First-principles data

chlorine-covered α-cristobalite SiO2(101) at 4.9 Cl atoms/nm², etch step (*O)3SiCl + HF(g) + HF(g) → (*O)3SiF + HCl(g) + HF(g) (HF replacing Cl, with a second HF as the proton's relay), periodic slab with a lateral area of 1.63 nm² by rev-vdW-DF2//r2SCAN+rVV10 (remark: not checked against measurements) => co-adsorption energy of the two reactant molecules (negative if bound) -0.54 eV, ΣE(isolated products) − ΣE(isolated reactants) -0.47 eV, reaction energy from separated reactants to adsorbed products -0.94 eV, E_des (both gaseous products together) 0.46 eV
(2×1)-reconstructed Si(100) carrying one H on every dimer atom, etch step (*O)2(*SiH)SiF + HF(g) + H2O(g) → (*O)2SiF2 + *SiH2 + H2O(g) (HF breaking the Si-Si dimer bond, with H2O as the proton's relay; O inserted in two of its back bonds), lateral cell area of 1.18 nm² by r2SCAN+rVV10 (remark: not checked against measurements) => co-adsorption energy of both molecules before reaction (negative if bound) -0.88 eV, energy change of reaction, separated reactants to products after desorption -1.99 eV, reaction energy from the separated reactants to the adsorbed products, before desorption -2.23 eV, energy of the desorbed gaseous product relative to its adsorbed state 0.24 eV